Computed values

Compound & Space group & Case & Theory & Remark & Result \\
\hline
zircon-type HfSiO$_{4}$ & - & Si$_{\mathrm{Hf}}$-Si$_{\mathrm{Hf}}$, charge -1, spin 1/2, about C1 symmetry, nucleus: O with 2 Si at 1.66 to 1.68 Å and 1 Hf at 2.51 Å, 2.9 Å from the atom with the most spin & DFT-HSE06 & this charge is never the stable one & smallest-magnitude principal value of the ¹⁷O hyperfine tensor -39.3 MHz; ¹⁷O A-tensor eigenvalue of intermediate magnitude -39.6 MHz; ¹⁷O A-tensor eigenvalue of largest magnitude -54.9 MHz; core correction A$_{1c}$ to the ¹⁷O Fermi-contact hyperfine coupling 3.23 MHz \\
amorphous InGaO_x (In/Ga = 1/2) & - & Ga atom (bonded to 4 O; to 5 O without the defect; 2.40 Å from the defect) at an O vacancy (charge 0; the missing O was bonded to 1 In and 2 Ga; nearest metals Ga at 1.5 Å, In at 1.9 Å, Ga at 2.4 Å, In at 3.2 Å and Ga at 3.6 Å) & DFT-r2SCAN & such values missed their lab check; a learned potential made the glass & ⁷¹Ga quadrupolar coupling constant C_Q 19.9 MHz; EFG asymmetry parameter η 0.38 \\
clean ($\bar{1}$11)-oriented monoclinic ZrO$_{2}$ surface & - & F atom (in F4W; bonded to W; one of 2 alike) of the adsorbed product of the step WF5* → WF4* + F* (earlier: WF6 dissociates at its bond to F), 0.75 nm⁻² coverage & r2SCAN on r2SCAN+rVV10 geometries & the product may have lower forms & atoms-in-molecules (AIM) charge on F in the ground state -0.59 e; Bader charge of F with the core hole (hole charge included) 0.07 e; Bader electrons gained by the adsorbate upon core-hole creation (overestimates the charge transfer) 0.40; difference between the highest and lowest initial-state F 1s shifts of like atoms 0.16 eV \\
bixbyite In$_{2}$O$_{3}$ & - & Sc$_{\mathrm{In}}$ center, C2 site of the In sublattice, net charge +2, ignoring scattering by free electrons and holes & PBEsol (partly with r2SCAN force constants) + T-matrix and Boltzmann transport & the same calculation in r2SCAN missed its lab check on dopants that give free carriers; the defect's scattering is probably a little low & lattice contribution to the thermal conductivity at room temperature with 1 × 10¹⁷ defects per cm³ 12.8 W m-1 K-1; κ$_{L}$ at room temperature with 1 × 10¹⁸ defects/cm³ 12.8 W m-1 K-1; κ$_{L}$ at room temperature with 1 × 10¹⁹ defects/cm³ 12.6 W m-1 K-1; κ$_{latt}$(300 K) at a defect concentration of 1×10²⁰ cm⁻³ 11.2 W m-1 K-1; phonon thermal conductivity at room temperature and a defect density of 1 × 10²¹ cm⁻³ 7.13 W m-1 K-1 \\
AlGaSb$_{2}$ & P$\bar{4}$m2 & Mo$_{\mathrm{Ga}}$ center, chemically ordered alloy, elemental reservoirs (Δμ$_{i}$ = 0 for all species) & r2SCAN+rVV10 with HSE06 band edges & not checked against measurements & formation energy with the Fermi level at midgap 3.02 eV; stable charge state q at midgap E$_{F}$ 1 e \\
C substituting for Si at the Σ3 (111)[1-10] symmetric tilt grain boundary in diamond-cubic Si & - & charge state 0, one solute atom per 1.16 nm² & DD-PBE0 & not checked against measurements & minimum segregation energy over all sites, relative to a substitutional site in bulk Si (negative if bound) 0.16 eV \\
clean monoclinic HfO$_{2}$ ($\bar{1}$11) surface & - & reaction H2 → H* + H* (dissociative adsorption), calculated in a cell of 1.31 square nanometers & rev-vdW-DF2//r2SCAN+rVV10 & r2SCAN+rVV10 missed its lab check on barriers & E(TS) − E(adsorbed reactants) 0.71 eV; transition state energy E$_{TS}$ referenced to the non-interacting reactants 0.55 eV; activation energy of the backward reaction 0.23 eV; overall reaction barrier, taken as the largest uphill energy difference from any earlier to any later state 0.71 eV \\
monoclinic (P21/c) HfO2 with Er on 6.25% of the cation sites and compensating vacancies on 1.56% of the O sites & - & clamped to the polar phase's (111) plane at -2% biaxial strain, in its own lowest orientation, one quasi-random Hf30Er2O63 cell & r2SCAN+rVV10 & not checked against measurements; the monoclinic phase is strongly distorted & energy relative to the polar orthorhombic Pca2_1 film 5.6 meV per formula unit \\